We ran HSE06+BSE on trigonal lithium tellurite (No. 150) and found that its binding energy of the lowest direct exciton is 1.132 eV, its energy of the lowest bright exciton is 3.289 eV and its refractive index at 589 nm with excitons is 2.084.
Experimentally, unstrained Sc2Ge2O7 (C2/m) has a refractive index of 1.847. We ran HSE06+BSE on thortveitite-type scandium pyrogermanate ((100) plane strained biaxially by +1.5%) and found that its binding energy of the lowest direct exciton is 0.935 eV, its energy of the lowest bright exciton is 5.373 eV and its refractive index at 589 nm with excitons is 1.955.
Experimentally, unstrained BeO (hexagonal, P63mc) has a refractive index of 1.72 (at 589 nm). Experimentally, unstrained BeO (wurtzite, P63mc) has an exciton binding energy of 175 meV. We ran HSE06+BSE on wurtzite beryllia (No. 186) (uniaxial strain ∥ [1-100]: +3.6%) and found that its binding energy of the lowest direct exciton is 0.643 eV, its energy of the lowest bright exciton is 8.566 eV and its refractive index at 589 nm with excitons is 1.795.
When monoclinic RbC2N2Br (No. 12) ((001) plane strained biaxially by -0.75%) is calculated with G0W0+BSE, the binding energy of the lowest direct exciton is 3.086 eV, the energy of the lowest bright exciton is 6.210 eV and the refractive index at 589 nm with excitons is 1.563.
Experiment gives KNbO3 (Amm2) a refractive index of 2.33 (at 633 nm). We ran HSE06+BSE on rhombohedral potassium niobium oxide (No. 148) and found that its binding energy of the lowest direct exciton is 1.336 eV, its energy of the lowest bright exciton is 4.503 eV and its refractive index at 589 nm with excitons is 2.067.
In experiments on LiTaO3 (R3c), the refractive index is 2.18 (single crystal, at 633 nm, listed as n0). When ferroelectric lithium tantalate is calculated with HSE06+BSE, the binding energy of the lowest direct exciton is 0.553 eV, the energy of the lowest bright exciton is 4.953 eV and the refractive index at 589 nm with excitons is 2.299.
When tetragonal HgK2SiSe4 (No. 121) is calculated with HSE06+BSE, the binding energy of the lowest direct exciton is 0.517 eV and the energy of the lowest bright exciton is 2.306 eV.
When tetragonal GaLi2BS4 (No. 82) (keeping the Li2ScBS4 lattice) is calculated with HSE06+BSE, the binding energy of the lowest direct exciton is 0.639 eV, the energy of the lowest bright exciton is 3.974 eV and the refractive index at 589 nm with excitons is 2.428.